formula; symmetry; system; theory; remark; result
Cd₂GeP₄Pb; I4̄; -; DFT (r2SCAN); -; "hole eff. mass (directional harmonic avg.) 0.169 m0; isotropic shear modulus μ (Hill approximation) 31.86 GPa; E_VRH 82.00 GPa; mixing enthalpy with respect to I4̄2d CdGeP₂ and I4̄2d CdPbP₂ 4.949 meV atom⁻¹; ν_VRH 0.287; polycrystalline P-wave velocity 4.494 km s⁻¹"
AlIn₂P₃; Pm; -; DFT (PBEsol); -; "theoretical largest gap near EF 1.233 eV; theoretical energy of the lowest unoccupied state relative to the highest occupied state 1.233 eV"
Sc3Zr3MnAs2; P31m; neutral Mn-on-Sc antisite, 27-atom cell; hybrid DFT (HSE06); -; "density of states N(E) averaged over approximately EF ± 0.4 eV 0.600 states/eV per atom; near-EF spin polarization 23.38 %; net spin magnetic moment per cell 8.434 μB; maximum atom-resolved spin moment 4.289 μB"
cobalt indate (CoIn₂O₄); Fd3̄m; -; DFT (r2SCAN); -; cell parameter a 8.934 Å
FeRh₄Si₂; R3̄m; -; SOGGA; -; magnetization M 0.58 μB/atom
InRu₃Zr₂; P4/mmm; -; optB88-vdW; -; density of states N(E) averaged over approximately EF ± 0.4 eV 0.410 states/eV per atom
tritin tetroxide (Sn₃O₄); P2₁/c; Mo incorporated on the Sn sublattice (Mo_Sn) (3-fold site), 1/12 substitution; DFT (r2SCAN); doubtful: it includes the strain energy of another functional's geometry; energy of substitution 2.97 eV
MgPd₃Y₂; P4/mmm; -; r²SCAN+D3(BJ); -; V/N 19.2 Å³/atom